First-principles data

LDA gives polar orthorhombic (Pca21) HfO$_2$ with Zr on 25% of the cation sites (stress-free, one quasi-random Hf24Zr8O64 cell, single domain, axis 1 the long one and 3 along the polarization as counted from fluorite) (remark: not checked against measurements) an elastic stiffness constant C$_{44}$ of 94 GPa, an elastic stiffness constant C$_{55}$ of 100 GPa and an elastic stiffness constant C$_{66}$ of 142 GPa. PBEsol ΔSCF on HSE06 geometries gives a Si atom (bonded to 4 O at 1.59 to 1.78 Å; 1.7 Å from the defect's centre; 4.7 Å into the amorphous Si4O5N2 from the interface) at an N vacancy (charge +1; 3.7 Å into the amorphous Si4O5N2 from the interface) in a stack of Si$_4$O$_5$N$_2$ film on the Si(001) substrate (remark: atoms' shifts narrowly missed their lab check; one small model of the interface; atoms move off their sites; a final state kept from drawing electrons into an empty level; the frozen core made Si's shifts 12% too large in test molecules; includes this model's interface dipole) a Si 2p XPS chemical shift from the mean binding energy inside the defect-free silicon of 5.38 eV, a ΔE$_{init}$(Si 2p) relative to the mean binding energy inside the defect-free Si of 3.32 eV and a screening contribution to the Si 2p binding-energy shift with respect to the average inside the silicon without the defect of 2.06 eV. detailed balance with unit sticking on optB88-vdW//rev-vdW-DF2 predicts that Ti(CH3)Cl3 adsorbed on Si-terminated C49-TiSi2(021) (axes a < c < b) (remark: the same calculation in rev-vdW-DF2 missed its lab check on binding energies) has a common logarithm of the desorption rate coefficient k$_{des}$ in s⁻¹ at 200 °C of 10.7, a common logarithm of the desorption rate coefficient k$_{des}$ in s⁻¹ at 300 °C of 11.6 and a common logarithm of the desorption rate coefficient k$_{des}$ in s⁻¹ at 400 °C of 12.2. ωB97M-V/C-PCM//B3LYP-D4 with no outer waters predicts that the aqueous equilibrium [TeO(OH)5]⁻ + HF ⇌ [TeOF(OH)4]⁻ + H2O (remark: not checked against measurements, and ωB97M-V/SMD's mean absolute error on binding constants is 8.1 log units) has a common logarithm of the reaction equilibrium constant at 25 °C of 7.4. r²SCAN+rVV10 gives a shorted Hf$_{0.5}$Zr$_{0.5}$O$_2$-based FeCAP (Pca21 phase, (111) orientation) with Ir(111) electrodes (4 cation planes thick, ordered alloy, fcc Ir strained to fit the film, abrupt single-domain model, polarization counted from cubic fluorite, planes counted from the interface that the polarization points away from) (remark: not checked against measurements) a local cation–anion polar displacement normal to the interface at cation plane 1 of 0.14 Å, a local cation–anion polar displacement normal to the interface at cation plane 2 of 0.19 Å, a local cation–anion polar displacement normal to the interface at cation plane 3 of 0.17 Å and a local cation–anion polar displacement normal to the interface at cation plane 4 of 0.24 Å. HSE06 + transition-state theory with a kT/h prefactor gives a regular O atom near the interface of HfO2/SiO2 on Si(001) (1.0 Å into the amorphous SiO2 from interface 1, the upper (001) face of Si against SiO2, total charge +1, reaction: H in a bond of the channel → H on the interface's O) (remark: one path at one site in one model; not checked against measurements) a log10 of the reverse-reaction rate per second with zero-point vibrational energy correction, 125 °C of -0.6 and a log10 of the reverse-reaction rate per second with zero-point vibrational energy correction, 400 °C of 5.2. HSE06 on r²SCAN geometries predicts that a Ga atom (with a share of the trapped electrons; neighbours O at 1.85, 1.85 and 1.87 Å; nearest metal In at 2.57 Å; 2.69 Å from the defect) at interstitial H (charge -1; as a hydroxyl; nearest metals Zn at 2.4 Å, Zn at 2.6 Å, Ga at 2.7 Å, In at 2.8 Å and In at 2.8 Å) in amorphous In-Ga-Zn oxide (In:Ga:Zn = 4:2:3) (remark: such values missed their lab check; a learned potential made the glass; metals trap two of the electrons, and in HSE06 such forms are almost never as stable as charge +1; the sign means little, as η is near 1) has a gallium-71 quadrupolar coupling C_Q of 7.6 MHz and an electric field gradient asymmetry parameter of 0.72. LAK on r²SCAN geometries gives an In atom (bonded to 7 O at 2.09 to 2.58 Å) in amorphous In-Ga-Zn oxide (In:Ga:Zn = 10:1:1) (defect-free, quenched sample 3) (remark: such values missed their lab check, which had only other elements; a learned potential made the glass) a ¹¹⁵In nuclear quadrupole coupling constant (C_Q) of -207 MHz. ωB97X-D3(BJ) gives the pre-reaction complex in the gas-phase reaction of HN(CH$_3$)$_2$ with cyclo[OSiH$_2$OSiH$_2$OSiH$_2$OSiH$_2$] to give CH$_3$N(CH$_3$)SiH$_2$OSiH$_2$OSiH$_2$OSiH$_2$OH (singlet; second reactant: a molecular model of a siloxane ring of four Si; surface modeled: silica) a H–N separation for the bond that undergoes scission in the reaction of 1.02 Å, a Mayer bond order of the H–N bond broken in the reaction of 0.96, a Si–O separation for the bond that undergoes scission in the reaction of 1.66 Å, a Mayer bond order of the Si–O bond broken in the reaction of 1.00, a H-O bond distance (bond that forms during the reaction) of 2.59 Å and a Mayer bond index of the H-O bond that the reaction creates of 0.00. rev-vdW-DF2 gives NH$_2$NH on O/Mo(110) at an O precoverage of 8.0 atoms/nm² (1.12 nm² cell) a shortest adsorbate-to-substrate N–Mo bond distance of 2.13 Å, a N–H bond distance in the adsorbate of 1.03 Å and an intra-adsorbate N–N bond length of 1.44 Å. LDA gives anatase-phase TiO$_2$ with 2 Ti replaced by V and 2 O replaced by N in a cell of 8 formula units (lowest arrangement found, stress-free, space group P21, the ideal anatase cell's axes a ≤ b) (remark: the same calculation in r2SCAN+rVV10 missed its lab check; the cell is polar, so this may be a frozen ferroelectric's response) a wavenumber of the soft transverse optical phonon polarised along a of 264 cm^-1, a soft phonon frequency for polarization along b of 264 cm^-1, a frequency of the c-polarised soft phonon of 292 cm^-1, a soft-mode fraction of the ionic dielectric tensor component ε$_{ion}$,aa of 0.13, a soft-mode share of the b-axis lattice permittivity of 0.13 and a soft-mode fraction of the ionic dielectric constant along c of 0.44. GGA-PBEsol gives an anatase TiO$_2$ supercell of 16 formula units with 1 Y and 1 Ta substituting for Ti (lowest arrangement found, stress-free, space group P1, the ideal anatase cell's axes a ≤ b, single domain at 0 K and fixed strain) (remark: the same calculation in r2SCAN+rVV10 missed its lab check; the cell is polar, so this may be a frozen ferroelectric's response) an average total (electronic + ionic) dielectric constant of 50.6, a static dielectric constant along a of 59.1, a total (electronic + ionic) dielectric constant along b of 63.9 and a static permittivity ε$_c$ of 28.7. ωB97M-V//ωB97X-D3(BJ) gives the gas-phase oxidative-addition pathway from RhCl(CO)$_2$ + HI to RhHClI(CO)$_2$ (remark: this method missed its lab check on transition metals' reaction enthalpies) a ΔH$_{rxn}$ at 298 K of -81.3 kJ mol⁻¹, a ΔG of reaction at 100 °C and 1 bar of -26.9 kJ mol⁻¹, a ΔG of reaction at 200 °C and 1 bar of -11.8 kJ mol⁻¹, a ΔG of reaction at 300 °C and 1 bar of 3.1 kJ mol⁻¹ and a ΔG of reaction at 400 °C and 1 bar of 18.1 kJ mol⁻¹. ωB97M-V//ωB97X-D3(BJ) gives the bimolecular gas-phase abstraction step CH$_3$ + ScCl$_3$ → CH$_3$Cl + ScCl$_2$ (remark: this method missed its lab check on activation energies; the saddle lies below the separated products) a 298 K activation enthalpy for the doublet channel measured from the separated-reactant asymptote of 94.4 kJ mol⁻¹. B2GP-PLYP-D3(BJ)//ωB97X-D3(BJ) gives gaseous MnO3 (name: manganese trioxide) (remark: not checked against measurements) a vertical electron affinity EA_v of 2.55 eV and an adiabatic electron affinity EA_ad of 2.80 eV. r²SCAN+rVV10 predicts that a surface Al atom (bonded to 3 N, and to C of the adsorbate; 0.1 Å above the adsorbate-free surface's top heavy atom; one of 2 alike) beside reacted InMe3 (split into CH3In (on N) and 2 × CH3 (on Al)) on clean AlN(10$\bar{1}$0) (coverage 1.08 per nm²) (remark: other products may be lower) has a d$_{min}$(Al–N) of 1.89 Å, a distance from Al to its farthest bonded N neighbor of 1.92 Å and a length of the Al-C bond to the adsorbed species of 2.01 Å.